Calculated properties

At the LDA level, Cd$_3$Se$_2$Te in I$\bar{4}$m2 shows an atomic volume of 29.5 Å³ per atom.
According to PET-OMAD-S (machine-learned potential), B5N4Sb in I-4 has a VRH shear modulus G of 215.9 GPa, a Young's modulus (Voigt–Reuss–Hill average) of 487.0 GPa, an elastic modulus C$_{11}$ of 465.0 GPa, an elastic modulus C$_{12}$ of 60.88 GPa, an elastic modulus C$_{13}$ of 104.9 GPa and an elastic modulus C$_{33}$ of 494.8 GPa.
According to HSE06, BaYNO in P4/mmm has a mass density of 5.933 g cm⁻³, a mean nearest-neighbor separation of 2.556 angstrom, a cell length a of 3.615 angstrom, a cell parameter along the c axis of 5.488 angstrom and a mean Ba-site bond distance (CN = 6) of 2.619 angstrom.
According to GW (G0W0 from r2SCAN), CdScAsS in R3m has a theoretical E$_{gap}$ of 2.18 eV.
At the HSE12 level, MoGe in P2$_1$3 shows a density of states N(E) averaged over approximately E$_F$ ± 0.2 eV of 0.457 states/eV per atom.
At the DD-RSH-CAM level, ordered Si$_{0.5}$Sn$_{0.5}$O$_2$ in Cmmm shows a theoretical minimum direct energy gap of 5.864 eV.
At the LDA level, Nb2NiSi2 in P4/mbm shows an atomic volume of 13.9 Å³ per atom.
At the PBEsol level, LaAg3Si in I4mm shows a formation enthalpy of -0.30 eV/atom.